Formula; Space group; System; Method; Remark; Result; expt.
TiNbGe; P4/nmm; Mg substituting for Ti, 1 in 8; DFT-HSE06; -; energy of substitution 1.8 eV; -
trigonal Ag8CuIn3; P3m1, no. 156; -; DFT-r2SCAN; -; near-Fermi-level density of states (DOS, window half-width ≈ 0.4 eV) 0.277 states/eV per atom; -
Ti5O2; C2/c; (001) surface, 10.7 Å film; DFT-PBEsol; -; surface energy σ 2.3 J m⁻²; -
orthorhombic InAlN2(010) surface; Pna21, no. 33; 10.0 Å film; DFT-HSE06; -; calculated direct band gap 2.448 eV; Al0.5In0.5N (alloy, wurtzite, P63mc): optical gap = 2.56 eV (film, sputtered on sapphire, degenerate n-type 10^20-10^21 cm-3, Burstein-Moss shifted)
orthorhombic InGa4P4Sb(100) surface; Imm2, no. 44; 7.9 Å film; DFT-HSE06; -; valence band maximum below the vacuum level 5.5 eV; -
orthorhombic Sc2InN(001) surface; Cmcm, no. 63; 9.0 Å film; MS1; doubtful: it includes the strain energy of another functional's geometry; surface energy σ 1.0 J m⁻²; -
orthorhombic CrZrTaC3(010) surface; Imm2, no. 44; 8.9 Å film; rVV10; -; "near-Fermi-level density of states (DOS, window half-width ≈ 0.2 eV) 0.522 states/eV per atom; spin polarization ratio near the Fermi energy 48.40 %; largest local spin magnetic moment μ_spin 2.159 μ_B"; -
Rb2CuTaSe4; P-1; Cd substituting for Cu, 1 in 4; DFT-PBEsol; doubtful: it relaxed to a cell whose proportions differ from the given one's by over 8%; "total spin magnetic moment of the cell 1 μ_B; largest local spin magnetic moment μ_spin 0.189 μ_B"; -
SnTiO3; -; isolated sheet; DFT-PBEsol; -; electron affinity 3.2 eV; -
Sr4RhAg; C2/c; -; PET-OMAD-S (machine-learned potential); -; E_form -0.2 eV per atom; -
TaVWSi6; Fmm2; (110) surface, 7.9 Å film; rMS-RPBEl; -; work function Φ 4.6 eV; -
Cd2SSe; I-42d; -; DFT-PBEsol; -; "polycrystalline shear modulus in the Voigt-Reuss-Hill approximation 16.37 GPa; Young's modulus E in the Hill approximation 44.81 GPa; single-crystal elastic constant C11 69.26 GPa; single-crystal elastic constant C12 50.77 GPa; single-crystal elastic constant C13 50.83 GPa; single-crystal elastic constant C33 69.20 GPa"; -